{"compound": "yttrium scandium indium nitride YScInN₃", "space_group": "P3m1, No. 156", "method": "PBEsol", "remark": "doubtful", "hole effective mass (harmonic mean over directions) [m₀]": 0.413}
{"compound": "zirconium platinum sulfide ZrPtS₄", "space_group": "P2/m, No. 10", "system": "-3% biaxial strain in the (100) plane", "method": "PBE+D3(BJ)", "hole effective mass (harmonic mean over directions) [m₀]": 0.542, "strain energy [meV per atom]": 16.79, "direction-averaged in-plane stress σ_ip (positive for tension) [GPa]": -4.694}
{"compound": "NbTaY₃La₃O₁₄", "space_group": "P1, No. 1", "system": "-1.6% biaxial strain in the (001) plane", "method": "PBEsol", "hole effective mass (harmonic mean over directions) [m₀]": 1.784, "strain energy [meV per atom]": 6.228, "direction-averaged in-plane stress σ_ip (positive for tension) [GPa]": -4.429}
{"compound": "Sc₂Cs₂SO₃", "space_group": "R3̄m, No. 166", "method": "LDA", "remark": "doubtful", "hole effective mass (harmonic mean over directions) [m₀]": 1.797}
{"compound": "gallium aluminum nitride GaAlN₂", "space_group": "P3m1, No. 156", "system": "+0.8% biaxial strain in the (0001) plane", "method": "GLLB-SC", "hole effective mass (harmonic mean over directions) [m₀]": 0.619}
{"compound": "scandium aluminum oxide ScAlO₃", "space_group": "R3c, No. 161", "system": "+2% uniaxial strain along [1-100], other dimensions held", "method": "r2SCAN", "hole effective mass (harmonic mean over directions) [m₀]": 1.070, "strain energy [meV per atom]": 4.858, "axial stress under uniaxial loading (tensile positive) [GPa]": 7.752}
{"compound": "copper indium scandium oxide Cu₂InScO₄", "space_group": "P2/m, No. 10", "system": "on the lattice of Cu2InAlO4", "method": "revTPSS", "remark": "doubtful", "hole effective mass (harmonic mean over directions) [m₀]": 4.292}
{"compound": "gallium aluminum oxide GaAlO₃", "space_group": "R3m, No. 160", "system": "-1.6% biaxial strain in the (11-20) plane", "method": "PBE", "hole effective mass (harmonic mean over directions) [m₀]": 0.822, "strain energy [meV per atom]": 5.171, "direction-averaged in-plane stress σ_ip (positive for tension) [GPa]": -5.270}
{"compound": "aluminum gallium oxide Al₃GaO₆", "space_group": "R3̄, No. 148", "system": "+2% biaxial strain in the (0001) plane, other dimensions held", "method": "PBEsol", "hole effective mass (harmonic mean over directions) [m₀]": 1.753, "strain energy [meV per atom]": 12.23, "direction-averaged in-plane stress σ_ip (positive for tension) [GPa]": 11.11}
{"compound": "Ga₂SeS", "space_group": "P6₃mc, No. 186", "system": "-1.5% biaxial strain in the (0001) plane", "method": "PBEsol+D3(BJ)", "hole effective mass (harmonic mean over directions) [m₀]": 0.310, "strain energy [meV per atom]": 4.549, "direction-averaged in-plane stress σ_ip (positive for tension) [GPa]": -2.113}
{"compound": "Ga₃In₅Te₃Se₅", "space_group": "Cm, No. 8", "system": "-2% uniaxial strain along [010]", "method": "LDA", "remark": "doubtful: the gap is so narrow that the bands may be inverted", "hole effective mass (harmonic mean over directions) [m₀]": 0.083}
{"compound": "gallium aluminum nitride Ga₂AlN₃", "space_group": "P3m1, No. 156", "system": "-1.2% uniaxial strain along [11-20]", "method": "LDA", "hole effective mass (harmonic mean over directions) [m₀]": 0.635, "strain energy [meV per atom]": 1.560, "axial stress under uniaxial loading (tensile positive) [GPa]": -3.852}